Calculated properties

| Crystal | Symmetry | System | Theory | Remark | Result |
|---|---|---|---|---|---|
| SiH3SiH adsorbed on Si-terminated PtSi(011) (axes b < a < c) | - | - | rev-vdW-DF2 | this method missed its lab check | formation energy (against SiH4(g) and H2(g)) -0.71 eV |
| H-passivated Si(001)-2×1, except at the reaction site, with a single Ge atom in the closest non-bonded top-layer site of the same type | - | reaction Si2H6(g) → SiH3* + SiH3* (dissociative adsorption) at the two atoms of one dimer (bare Si and bare Si), 2.36 nm² simulation cell | rev-vdW-DF2//r²SCAN+rVV10 | not checked against measurements | adsorption energy before reaction (negative if bound) -0.42 eV; reaction energy (from the separated reactants to the product) -2.50 eV |
| gas-phase reaction Ru(dmae)2 → Ru(dmae) + dmae | - | dmae: 2-dimethylaminoethoxo | a collision-limit estimate on PBE0-D3(BJ) | not checked against measurements; a ground state's spin is unsure | log10 of an upper bound on the high-pressure rate constant in s⁻¹ (200 °C) -31.9; log10 of an upper bound on the high-pressure rate constant in s⁻¹ (300 °C) -22.6; log10 of an upper bound on the high-pressure rate constant in s⁻¹ (400 °C) -16.0 |
| Ru substituting for Al at the Σ3 (112)[1-10] symmetric tilt grain boundary in CsCl-type IrAl | - | one solute atom per 0.88 nm² | RPBE | not checked against measurements | segregation energy from a substitutional site in bulk IrAl (negative if bound) (most stable site) -1.12 eV |
| Si(100)-(2×1):H with one H bonded to each Si of every dimer | - | band of the antisymmetric C-H stretch of CH3 bonded to N (one mode per cell) at the reacting site after the step Si-H* + Hf(NEtMe)4 → Si-NEtMe* + HfH(NEtMe)3, slab model with a cell area of 1.2 nm² | DFT-PBEsol | not checked against measurements; the product may have lower forms | infrared intensity (per cell, field normal to the surface) 4.4 km/mol |
| InGaZnO$_{4}$ | P2/m | $\mathrm{V_{Ga}}$-$\mathrm{Si_{Ga}}$ pair, Ga and Zn ordered in rows, charge -2, C1 symmetry, local vibrational mode: the 4th highest of 4, mainly a stretch of O-Si | DFT-r2SCAN | its lab check passed, but had no case like this | harmonic wavenumber 797 cm-1; harmonic wavenumber (³⁰Si in place of ²⁸Si at the defect's Si) 788 cm-1; harmonic wavenumber (¹⁸O in place of ¹⁶O at an O 1.68 Å from the defect's Si) 771 cm-1 |
| gas-phase reaction W(NtBu)2(OtBu)2 → W(NtBu)2(OH)(OtBu) + Me2C=CH2 | - | - | ωB97M-V | not checked against measurements | activation enthalpy at 298 K (one step) 219.1 kJ/mol; Gibbs energy of activation at 298 K and 1 bar (one step) 214 kJ/mol; Gibbs energy of activation at 500 K and 1 bar (one step) 211 kJ/mol; Gibbs energy of activation at 700 K and 1 bar (one step) 208 kJ/mol; activation entropy at 298 K and 1 bar (one step) 17 J/(mol K) |
| OH-terminated amorphous HfO$_{2}$ (6.7 OH nm⁻²) | - | tetrakis(dimethylamido)hafnium adsorbed on a full inhibitor layer of trimethoxy(phenyl)silane (bound by SiPh(OMe)3 + H* → SiC8H11O2* + CH4O; 2.5 per nm²), 1.19 nm² periodic slab model | r²SCAN+rVV10 | one patch of a glass that a learned potential made | shortest distance from the molecule's H to an inhibitor's H 2.14 Å; height of the precursor's Hf above the undisturbed layer's top heavy atom 1.4 Å; net Bader charge of the adsorbed molecule 0.01 e |